- matteuccite (NaHSO4·H2O): r²SCAN+rVV10 ρ 2.22 g cm⁻³, energy relative to competing phases -2 meV/atom, atomization energy per atom 4.03 eV per atom; vs measured: density = 2.103 g/cm³ (matteuccite)
- rhombohedral MgVO3 in R-3: r2SCAN meta-GGA ρ 4.10 g cm⁻³, energy relative to competing phases 24 meV/atom, atomization energy per atom 5.77 eV per atom
- orthorhombic NaCu2O2 in Pnma: r2SCAN meta-GGA ρ 5.12 g cm⁻³, energy relative to competing phases -34 meV/atom, atomization energy per atom 3.91 eV per atom
- tetragonal CsFe2(PO4)2 in I-4: r2SCAN meta-GGA ρ 2.87 g cm⁻³, atomization energy per atom 5.18 eV per atom, total DOS at the Fermi energy 0.77 per eV per atom